Calculated properties

Calculations on an N dangling bond (backed by two Si) near the interface of Si3N4 on the polar faces of Al0.25Ga0.75N (5.5 Å into the amorphous Si3N4 from interface 1, the metal face, (0001), of Al0.25Ga0.75N against Si3N4, total charge 0, reaction: N• + H2 → N-H + H) with HISS (remark: one path at one site in one model; an end point may not be fully relaxed; the path dips below its end; not checked against measurements) yield a reaction energy (final less initial state) of -1.06 eV.
Calculations on a near-interface Si dangling bond with three C neighbours in SiO2 on the polar 4H-SiC surfaces (0.8 Å into the 4H-SiC from interface 1, the Si face, (0001), of 4H-SiC against SiO2, total charge 0, reaction: Si• + HF → Si-F + H) with DFT-r2SCAN (remark: one path at one site in one model; the released atom ends up bonded, not free; not checked against measurements) yield a reaction energy (final less initial state) of -1.79 eV.
With r2SCAN+rVV10, we obtain for an O3≡Si• dangling bond near the SiO2/Si0.75Ge0.25(001) interface, with the Si0.75Ge0.25 pseudomorphically strained to Si (3.6 Å into the amorphous SiO2 from interface 2, total charge 0, reaction: Si• + HCl → Si-Cl + H) (remark: one path at one site in one model; the released atom ends up bonded, not free; an end point may not be fully relaxed; the path dips below its start; not checked against measurements) a reaction energy (final less initial state) of -1.37 eV.
Calculations on an As dangling bond backed by one As atom, one Ga atom and one In atom near the Al2O3 interface with the As-terminated (001) face of In0.5Ga0.5As (1.3 Å into the In0.5Ga0.5As from interface 1, the upper As-terminated (001) face of In0.5Ga0.5As against Al2O3, total charge 0, reaction: As• + H2O → As-OH + H) with DFT-r2SCAN (remark: one path at one site in one model; the released atom ends up bonded, not free; an end point may not be fully relaxed; the path dips below its start; not checked against measurements) yield a reaction energy (final less initial state) of 1.43 eV.
With RPBE, we obtain for non-defect Zn-O bond near the interface of a-InGaZnO4 covered by a-HfO2 (0.4 Å into the amorphous HfO2 from interface 1, total charge 0, reaction: Zn-O + H2 → Zn-H + H-O) (remark: one path at one site in one model; the reactants have a lower arrangement; the products have a lower arrangement; not checked against measurements) a reaction energy (final less initial state) of 0.29 eV.
Calculations on oxygen vacancy near the a-Al2O3/a-InGaZnO4 interface (2.4 Å into the amorphous InGaZnO4 from interface 1, total charge +1, reaction: H in the O vacancy → the vacancy + H on a nearby anion) with DFT-r2SCAN (remark: one path at one site in one model; the reactants have a lower arrangement; the products have a lower arrangement; not checked against measurements) yield a reaction energy (final less initial state) of 0.26 eV.
With DFT-r2SCAN, we obtain for a threefold-coordinated Ga atom with one dangling bond and three N neighbours, near the interface between Si3N4 and GaN(1-100) (0.7 Å into the GaN from interface 1, total charge 0, reaction: Ga• + H2 → Ga-H + H) (remark: one path at one site in one model; the end was held apart, and is no minimum; not checked against measurements) a reaction energy (final less initial state) of 1.09 eV.
Calculations on a regular Zn-O bond near the interface of amorphous HfO2 on amorphous In3GaZn2O8 (0.9 Å into the amorphous HfO2 from interface 1, total charge 0, reaction: among the atoms of Zn-O + HF, a step that breaks O-H and Hf-O and forms Zn-O, O-Hf and O-H) with DFT-r2SCAN (remark: one path at one site in one model; not checked against measurements) yield a reaction energy (final less initial state) of -0.54 eV.
Calculations on non-defect Zn-O bond near the interface of a-InGaZn4O7 covered by a-HfO2 (0.2 Å into the amorphous HfO2 from interface 1, total charge 0, reaction: among the atoms of Zn-O + HF, a step that breaks Zn-O, Zn-O, Hf-O, Hf-F, Hf-O, Hf-O, Hf-F, Hf-O and O-H and forms Ga-O, Hf-O, Hf-O, Hf-O, Hf-F, Hf-F and O-H) with HISS (remark: one path at one site in one model; not checked against measurements) yield a reaction energy (final less initial state) of 0.26 eV.
Calculations on an As dangling bond (backed by two Ga) near the interface of Al2O3 on As-terminated GaAs(001) (0.7 Å into the GaAs from interface 1, the upper As-terminated (001) face of GaAs against Al2O3, total charge +1, reaction: As-H + H in a bond of the channel → bare As + H2) with HISS (remark: one path at one site in one model; the bonds that change differ from those named; an end point may not be fully relaxed; the path dips below its start; the reactants have a lower arrangement; not checked against measurements) yield a reaction energy (final less initial state) of -0.76 eV.
Calculations on a Si dangling bond (backed by two N and one O) near the interface of Si2N2O on Si(001) (3.4 Å into the amorphous Si2N2O from interface 2, total charge 0, reaction: Si-H → bare Si + H on a nearby anion) with HISS (remark: one path at one site in one model; not checked against measurements) yield a reaction energy (final less initial state) of 2.89 eV.
With DFT-HSE06, we obtain for a near-interface Si dangling bond with three C back-bonds at Al2O3/4H-SiC(0001) (0.8 Å into the 4H-SiC from interface 1, the Si face, (0001), of 4H-SiC against Al2O3, total charge 0, reaction: Si• + HF → Si-F + H) (remark: one path at one site in one model; not checked against measurements) a reaction energy (final less initial state) of 0.22 eV.
Calculations on non-defect In-O bond near the interface of a-InGaZnO4 covered by a-SiO2 (1.8 Å into the amorphous InGaZnO4 from interface 1, total charge 0, reaction: among the atoms of In-O + HF, a step that breaks In-O, In-O, Zn-O, Zn-F, Zn-O and O-H and forms In-O, In-F, Zn-O, Zn-O and O-H) with HISS (remark: one path at one site in one model; may include a change elsewhere in the stack; not checked against measurements) yield a reaction energy (final less initial state) of -0.19 eV.
Calculations on Si dangling bond back-bonded to two Si and one O near the Al2O3/Si(001) interface (0.6 Å into the Si from interface 1, the upper (001) face of Si against Al2O3, total charge +1, reaction: Si-H + H in a bond of the channel → bare Si + H2) with HISS (remark: one path at one site in one model; an end point may not be fully relaxed; the path dips below its end; the same calculation in HSE06 missed its lab check) yield a reaction energy (final less initial state) of 0.34 eV.
Calculations on a threefold-coordinated Ga atom with one dangling bond and three N neighbours, near the interface between SiO2 and GaN(1-100) (0.7 Å into the GaN from interface 1, total charge 0, reaction: Ga• + H2 → Ga-H + H) with r2SCAN+rVV10 (remark: one path at one site in one model; the end was held apart, and is no minimum; not checked against measurements) yield a reaction energy (final less initial state) of 0.93 eV.
With r2SCAN+rVV10, we obtain for oxygen vacancy near the a-HfO2/a-Al2O3 interface (0.1 Å into the amorphous Al2O3 from interface 1, total charge 0, reaction: the O vacancy + H2 → 2 H on its cations) (remark: one path at one site in one model; not checked against measurements) a reaction energy (final less initial state) of -1.17 eV.
With r2SCAN+rVV10, we obtain for a silicon dangling bond back-bonded to three silicon atoms near the interface of HfO2 with Si(001) (0.6 Å into the Si from interface 1, the upper (001) face of Si against HfO2, total charge 0, reaction: Si• + H2O → Si-OH + H) (remark: one path at one site in one model; the released atom ends up bonded, not free; an end point may not be fully relaxed; not checked against measurements) a reaction energy (final less initial state) of 0.29 eV.
With DFT-r2SCAN, we obtain for a regular Zr-O bond near the interface of amorphous ZrO2 on amorphous SiO2 (2.1 Å into the amorphous ZrO2 from interface 1, total charge 0, reaction: Zr-O + H2O → Zr-OH + H-O) (remark: one path at one site in one model; the bonds that change differ from those named; an end point may not be fully relaxed; may include a change elsewhere in the stack; the path dips below its end; not checked against measurements) a reaction energy (final less initial state) of 1.26 eV.
Calculations on a Si dangling bond (backed by three Si, a model of the Pb1 centre) near the interface of SiO2 on a Si(001) substrate (0.6 Å into the Si from interface 2, total charge 0, reaction: Si-H + NH3 → Si-NH2 + H2) with RPBE (remark: one path at one site in one model; an end point may not be fully relaxed; the path dips below its start; not checked against measurements) yield a reaction energy (final less initial state) of -0.80 eV.
Calculations on a defect-free O site near the amorphous Al2O3/bixbyite In2O3(001) heterointerface (5.2 Å into the amorphous Al2O3 from interface 1, total charge +1, reaction: among the atoms of O-H, a step that breaks Al-O, Al-O and O-H and forms In-O, Al-O, Al-O, Al-O and O-H) with HISS (remark: one path at one site in one model; not checked against measurements) yield a reaction energy (final less initial state) of -0.72 eV.
Calculations on an O vacancy near the interface of amorphous Al2O3 on amorphous In3GaZn2O8 (0.6 Å into the amorphous In3GaZn2O8 from interface 2, total charge +2, reaction: H in the O vacancy + H on a nearby anion → the vacancy + H2) with HISS (remark: one path at one site in one model; the end is hardly a minimum; the reactants have a lower arrangement; not checked against measurements) yield a reaction energy (final less initial state) of 1.28 eV.
Calculations on a regular Si-O bond near the interface of HfO2/SiO2 on Si(001) (1.7 Å into the amorphous SiO2 from interface 1, the upper (001) face of Si against SiO2, total charge 0, reaction: among the atoms of Si-O + H2O, a step that breaks Hf-O and O-H and forms O-H and Si-O) with RPBE (remark: one path at one site in one model; not checked against measurements) yield a reaction energy (final less initial state) of 2.33 eV.
With HISS, we obtain for a germanium dangling bond back-bonded to three germanium atoms near the interface of Al2O3 with Ge(001) (0.7 Å into the Ge from interface 1, the upper (001) face of Ge against Al2O3, total charge 0, reaction: Ge-H → bare Ge + H in a nearby bond) (remark: one path at one site in one model; the bonds that change differ from those named; may include a change elsewhere in the stack; not checked against measurements) a reaction energy (final less initial state) of 1.09 eV.
With r2SCAN+rVV10, we obtain for an O₂Ge-back-bonded Ge dangling bond near the GeO2/Ge(001) interface of model 2 (1.1 Å into the amorphous GeO2 from interface 1, total charge 0, reaction: Ge• + HF → Ge-F + H) (remark: one path at one site in one model; an end point may not be fully relaxed; the path dips below its start; not checked against measurements) a reaction energy (final less initial state) of 1.03 eV.
Calculations on an Si2N• center near the Si3N4/Si(001) interface (1.6 Å into the amorphous Si3N4 from interface 1, total charge +1, reaction: among the atoms of N-H + H on an anion, a step that breaks Si-Si, N-H and N-H and forms Si-N, Si-H and N-H) with DFT-r2SCAN (remark: one path at one site in one model; not checked against measurements) yield a reaction energy (final less initial state) of -0.58 eV.
Calculations on non-defect Ga-O bond near the interface of a-InGa3Zn2O8 covered by a-HfO2 (2.2 Å into the amorphous InGa3Zn2O8 from interface 1, total charge 0, reaction: Ga-O + NH3 → Ga-NH2 + H-O) with RPBE (remark: one path at one site in one model; the products have a lower arrangement; not checked against measurements) yield a reaction energy (final less initial state) of 0.91 eV.
Calculations on oxygen vacancy near the a-Al2O3/a-InGa3Zn2O8 interface (1.9 Å into the amorphous Al2O3 from interface 2, total charge +1, reaction: H in the O vacancy → the vacancy + H on a nearby anion) with HISS (remark: one path at one site in one model; not checked against measurements) yield a reaction energy (final less initial state) of 1.99 eV.
With RPBE, we obtain for non-defect Hf-O bond near the interface of a-SiO2 covered by a-HfO2 (2.1 Å into the amorphous HfO2 from interface 1, total charge 0, reaction: among the atoms of Hf-O + H2O, a step that breaks Hf-O, Hf-O, Hf-O and O-H and forms Hf-O, Hf-O, Hf-O, Hf-O, Hf-O and O-H) (remark: one path at one site in one model; not checked against measurements) a reaction energy (final less initial state) of 1.59 eV.
Calculations on Si dangling-bond defect of the N_2O≡Si type near the interface of Si4O5N2 on Si(001) (4.1 Å into the amorphous Si4O5N2 from interface 1, total charge 0, reaction: Si-H + HF → Si-F + H2) with RPBE (remark: one path at one site in one model; an end point may not be fully relaxed; the products have a lower arrangement; not checked against measurements) yield a reaction energy (final less initial state) of -0.63 eV.
With RPBE, we obtain for an N dangling-bond defect (Ga2Al back-bonded) in the near-interface region of the Al2O3/Al0.25Ga0.75N(0001) stack (1.1 Å into the Al0.25Ga0.75N from interface 2, the N face, (000-1), of Al0.25Ga0.75N against Al2O3, total charge 0, reaction: N• + H2 → N-H + H) (remark: one path at one site in one model; the start was held apart, and is no minimum; not checked against measurements) a reaction energy (final less initial state) of -0.61 eV.
Calculations on an O vacancy near the interface of Hf0.5Zr0.5O2 on SiO2 on Si(001) (4.6 Å into the amorphous Hf0.5Zr0.5O2 from interface 2, the first interface of SiO2 with Hf0.5Zr0.5O2, total charge +1, reaction: H in the O vacancy → the vacancy + H on a nearby anion) with DFT-HSE06 (remark: one path at one site in one model; an end point may not be fully relaxed; the path dips below its start; the reactants have a lower arrangement; the end differs between HSE06 and r2SCAN; not checked against measurements) yield a reaction energy (final less initial state) of 0.88 eV.
With DFT-r2SCAN, we obtain for oxygen vacancy near the a-Al2O3/a-InGaZn4O7 interface (5.2 Å into the amorphous Al2O3 from interface 1, total charge +1, reaction: H in the O vacancy → the vacancy + H on a nearby anion) (remark: one path at one site in one model; the products have a lower arrangement; not checked against measurements) a reaction energy (final less initial state) of 2.71 eV.